[HSEsol] ordered Mg0.5Zn0.5S0.25Te0.75 [Pmm2], ε_[100] = +1%, uniaxial: computed bandgap energy = 1.96 eV
[PBEsol+DMFT] LuNi4Au [F-43m]: long-time d-shell moment in the paramagnet (maximum over sites) = 0.189 μ_B, maximum instantaneous local moment of a d shell = 1.016 μ_B, m*/m_band = 1.775
[HSE] Ti2As [P4/nmm], same cell size and shape as Sc2As (remark: without LO-TO splitting): highest optical phonon frequency at Γ = 271 cm-1
[PET-OMat-S (machine-learned potential)] Mg3PCl3 [Pm-3m]: longitudinal sound speed in the polycrystalline material = 6.486 km/s, transverse sound velocity vt of the polycrystalline aggregate = 3.844 km/s, θD from the mean sound velocity = 462.7 K